Compound & Symmetry & Method & Calculated band gap [eV] \\
\hline
KTl3Ce2Se6 & C2/m & r²SCAN+rVV10 & 0.34 \\
SrAsO3 & No. 8 & HSE06 hybrid DFT & 4.47 \\